Calculated properties

mBEEF predicts that Zn substituting for Cu in MgCu2F8 in I422 (1 in 8) has a total spin magnetic moment of the cell of 1 μ_B and a largest on-site spin moment of 0.245 μ_B.

HSE06 predicts that a neutral missing Ni atom in WPt$_{6}$Ni in #123 (calculated in a cell of 32 atoms) (remark: doubtful) has a total spin magnetic moment of the cell of 4.731 μ_B.

rMS-RPBEl predicts that Ni on the Mn site in Rb$_{2}$MnF$_{5}$ in #123 (sublattice concentration 1/4) (remark: doubtful: the moment doesn't fit the electron count, so bands are partly filled on this k-mesh) has a total spin magnetic moment of the cell of 2.4 μ_B and a largest on-site spin moment of 3.643 μ_B.

PBEsol predicts that P on the O site (site 2 of 2) in La$_{3}$BiO$_{6}$ in #148 (sublattice concentration 1/24) has a total spin magnetic moment of the cell of 1 μ_B and a largest on-site spin moment of 0.460 μ_B.

r2SCAN predicts that a neutral missing Mo atom (next to 5 S and 1 Te) in a sheet of Mo$_{4}$S$_{5}$Se$_{2}$Te (calculated in a cell of 36 atoms) (remark: doubtful) has a total spin magnetic moment of the cell of 0.000 μ_B.

PBEsol gives Si on the Bi site (3-fold site) in HP-Bi$_{2}$O$_{3}$ in #159 (sublattice concentration 1/16) (remark: doubtful) a total spin magnetic moment of the cell of 0.218 μ_B and a largest on-site spin moment of 0.008 μ_B.

r2SCAN predicts that Si on the S site in tetragonal PtS (sublattice concentration 1/16) has a total spin magnetic moment of the cell of 1.999 μ_B and a largest on-site spin moment of 0.167 μ_B.

PBEsol predicts that a neutral missing H atom in KSrRhH$_{6}$ in #216 (calculated in a cell of 36 atoms) has a total spin magnetic moment of the cell of 1 μ_B and a largest on-site spin moment of 0.176 μ_B.

MGGAC gives neutral O at an interstitial site in AcGaF$_{6}$ in #166 (calculated in a cell of 24 atoms) a total spin magnetic moment of the cell of 2 μ_B and a largest on-site spin moment of 1.428 μ_B.

HSE06 gives a neutral missing Si atom (next to 3 C and 1 Ge) in ordered Ge$_{2.5}$Si$_{2.5}$C in #156 (calculated in a cell of 36 atoms) (remark: doubtful) a total spin magnetic moment of the cell of 0.500 μ_B and a largest on-site spin moment of 0.052 μ_B.

PBEsol+D3(BJ) predicts that a neutral As vacancy (site 7 of 7) in Ga3Al5PAs7 in Pm (32-atom cell) (remark: doubtful: the moment doesn't fit the electron count, so bands are partly filled on this k-mesh) has a total spin magnetic moment of the cell of 0.617 μ_B and a largest on-site spin moment of 0.049 μ_B.

r2SCAN gives Fe substituting for Pt (site 1 of 2) in a sheet of TiSnPt2Se8 (1 in 6) a total spin magnetic moment of the cell of 2 μ_B and a largest on-site spin moment of 2.172 μ_B.

r2SCAN gives Y substituting for La (next to 4 Fe and 10 Sn) in La3Fe2Sn7 in P2/m (1 in 6) (remark: doubtful) a total spin magnetic moment of the cell of 7.561 μ_B and a largest on-site spin moment of 2.082 μ_B.

SOGGA gives Mo substituting for Ta in BaTa2O6 in C2/m (1 in 12) a total spin magnetic moment of the cell of 1 μ_B and a largest on-site spin moment of 0.746 μ_B.

PBEsol predicts that Ge on the Al site (site 2 of 2) in ordered In$_{0.5}$Al$_{0.5}$Sb in #160 (sublattice concentration 1/8) (remark: doubtful) has a total spin magnetic moment of the cell of 0.254 μ_B and a largest on-site spin moment of 0.037 μ_B.

r2SCAN predicts that Fe on the Se site (site 1 of 2) in beta-SeO$_{2}$ (doped with 25% iron) has a total spin magnetic moment of the cell of 4 μ_B and a largest on-site spin moment of 2.970 μ_B.

SOGGA predicts that a neutral Ge antisite on the Sr site in Sr$_{2}$MnGe$_{2}$O$_{7}$ melilite (calculated in a cell of 48 atoms) has a total spin magnetic moment of the cell of 20 μ_B and a largest on-site spin moment of 4.377 μ_B.

PBEsol gives P on the O site (site 4 of 4) in Ba$_{3}$Sr$_{4}$O$_{7}$ in #71 (sublattice concentration 1/14) a total spin magnetic moment of the cell of 1 μ_B and a largest on-site spin moment of 0.567 μ_B.

mTASK predicts that Cl substituting for O (site 3 of 5) in Pb2ScTaO6 in Pmm2 (16.7% Cl) has a total spin magnetic moment of the cell of 1 μ_B and a largest on-site spin moment of 0.190 μ_B.

LC-ωPBE predicts that Ga on the Sn site in CaSnO$_{3}$ in #148 (sublattice concentration 1/8) has a total spin magnetic moment of the cell of 1 μ_B.

PBEsol gives Sn on the As site in NaScAs$_{2}$O$_{7}$ in #5 (doped with 25% tin) a total spin magnetic moment of the cell of 1 μ_B and a largest on-site spin moment of 0.529 μ_B.

HSEsol gives In on the Ru site (site 1 of 2) in Ba$_{4}$Ru$_{3}$O$_{10}$ in #64 (sublattice concentration 1/6) a total spin magnetic moment of the cell of 9 μ_B and a largest on-site spin moment of 1.540 μ_B.

PBEsol+SOC predicts that a neutral Hf vacancy in HfTi3Zn4 in P4/mmm (32-atom cell) (remark: doubtful: the moment doesn't fit the electron count, so bands are partly filled on this k-mesh) has a total spin magnetic moment of the cell of 0.565 μ_B, a largest on-site spin moment of 0.058 μ_B and a maximum absolute local orbital moment of 0.002 μ_B.

r2SCAN+D3(BJ) predicts that Zn substituting for Ag (3-fold site) in Ag4TeO4S in P213 (1 in 16) (remark: doubtful) has a total spin magnetic moment of the cell of 0.926 μ_B.